- Cr2Pd3Pt5 [Pm]: r2SCAN (remark: not the ground state) avg. distance from Pd to its 12 NNs 2.766 Å, avg. distance from Pt to its 12 NNs 2.763 Å
- orthorhombic WPd$_{2}$Pt$_{6}$ [Immm]: r2SCAN avg. distance from Pd to its 12 NNs 2.800 Å
- monoclinic Co$_{4}$Pd$_{2}$PtMn$_{2}$ [C2/m]: PBEsol avg. distance from Pd to its 12 NNs 2.650 Å, avg. distance from Pt to its 12 NNs 2.620 Å
- Ag3Pd5 [Imm2]: r2SCAN avg. distance from Pd to its 12 NNs 2.810 Å
- orthorhombic CuAg$_{6}$Pd$_{5}$Sn$_{4}$ [Fmm2]: r2SCAN avg. distance from Pd to its 12 NNs 2.898 Å
- orthorhombic Fe$_{5}$CoPd$_{2}$Pt$_{2}$ [Pmm2]: r2SCAN avg. distance from Pd to its 12 NNs 2.687 Å
- Mn2Fe4CoNi4Pd [Pmm2]: PBEsol avg. distance from Pd to its 12 NNs 2.603 Å
- Pd5Te [C2/m]: PBEsol avg. distance from Pd to its 12 NNs 2.802 Å
- orthorhombic Co$_{3}$PdPtNi$_{3}$ [Fmmm]: r2SCAN avg. distance from Pd to its 12 NNs 2.570 Å
- monoclinic LuPdAu$_{3}$ [Cm]: r2SCAN avg. distance from Pd to its 12 NNs 2.937 Å, avg. distance from Au to its 12 NNs 2.946 Å
- orthorhombic RhPd$_{2}$Pt$_{6}$ [Immm]: r2SCAN avg. distance from Pd to its 12 NNs 2.774 Å
- monoclinic LuPd$_{3}$Au [Cm]: r2SCAN avg. distance from Pd to its 12 NNs 2.883 Å, avg. distance from Au to its 12 NNs 2.888 Å
- triclinic MnFeCo$_{3}$Ni$_{2}$Pd [P$\bar{1}$]: PBEsol avg. distance from Pd to its 12 NNs 2.518 Å
- orthorhombic CoPd$_{2}$Pt$_{2}$Ni$_{4}$ [Imm2]: r2SCAN avg. distance from Pd to its 12 NNs 2.649 Å
- orthorhombic Ag$_{4}$CuPd$_{5}$ [Amm2]: r2SCAN avg. distance from Pd to its 12 NNs 2.795 Å
- monoclinic Pd$_{4}$PtTe [C2/m]: PBEsol avg. distance from Pd to its 12 NNs 2.807 Å, avg. distance from Pt to its 12 NNs 2.803 Å